sodium silver oxide Na$_{3}$AgO$_{2}$ (Ibam, no. 72), 300 K by r2SCAN meta-GGA => median phonon mean free path for heat conduction 26 nm, median group velocity of heat-carrying phonons 2.5 km s⁻¹, median lifetime of heat-carrying phonons 10 ps
olivine cobalt orthosilicate, 600 K by r2SCAN+U => median phonon mean free path for heat conduction 11 nm, median group velocity of heat-carrying phonons 3.5 km s⁻¹, median lifetime of heat-carrying phonons 3.2 ps
MnCa$_{2}$GeO$_{6}$ (P2$_{1}$/c, no. 14), 600 K by r2SCAN+U => median phonon mean free path for heat conduction 15 nm, median group velocity of heat-carrying phonons 4.4 km s⁻¹, median lifetime of heat-carrying phonons 3.5 ps
cobalt(II) iodate (P2$_{1}$, no. 4), 600 K by r2SCAN meta-GGA => median phonon mean free path for heat conduction 9.0 nm, median group velocity of heat-carrying phonons 2.2 km s⁻¹, median lifetime of heat-carrying phonons 4.0 ps
AlCa$_{2}$GeP (P2$_{1}$/m, no. 11), 600 K by r2SCAN meta-GGA => median phonon mean free path for heat conduction 5.4 nm, median group velocity of heat-carrying phonons 2.8 km s⁻¹, median lifetime of heat-carrying phonons 1.7 ps
NiKP$_{3}$O$_{9}$ (R3, no. 146), 600 K by r2SCAN+U => median phonon mean free path for heat conduction 5.7 nm, median group velocity of heat-carrying phonons 3.1 km s⁻¹, median lifetime of heat-carrying phonons 2.0 ps
RbIn(SeO3)2 (Pnma), at 300 K by r2SCAN meta-GGA => median phonon mean free path for heat conduction 9.4 nm, median group velocity of heat-carrying phonons 1.8 km s⁻¹, median lifetime of heat-carrying phonons 4.6 ps
lithium nitridovanadate (P4$_{2}$/nmc, no. 137), 300 K by r2SCAN meta-GGA => median phonon mean free path for heat conduction 13 nm, median group velocity of heat-carrying phonons 5.7 km s⁻¹, median lifetime of heat-carrying phonons 2.0 ps
tungsten molybdenum selenide WMoSe$_{4}$ (P$\bar{6}$m2, no. 187), 600 K by r2SCAN+rVV10 => median phonon mean free path for heat conduction 64 nm, median group velocity of heat-carrying phonons 2.7 km s⁻¹, median lifetime of heat-carrying phonons 20 ps
SrCaSn2Te4 (P2/m), at 300 K by r2SCAN+rVV10 => median phonon mean free path for heat conduction 16 nm, median group velocity of heat-carrying phonons 1.6 km s⁻¹, median lifetime of heat-carrying phonons 7.2 ps
BiNi2ScO6 (R3), at 600 K by r2SCAN+U => median phonon mean free path for heat conduction 44 nm, median group velocity of heat-carrying phonons 3.1 km s⁻¹, median lifetime of heat-carrying phonons 12 ps
silver tantalum oxide Ag$_{2}$Ta$_{4}$O$_{11}$ (R$\bar{3}$c, no. 167), 300 K by r2SCAN meta-GGA => median phonon mean free path for heat conduction 1.6 nm, median group velocity of heat-carrying phonons 2.1 km s⁻¹, median lifetime of heat-carrying phonons 0.83 ps